formula & space group & theory & bulk modulus [GPa] \\
\hline
YSc₆N₇ & R3̄m, #166 & MACE-MPA-0 (machine-learned potential) & 183 \\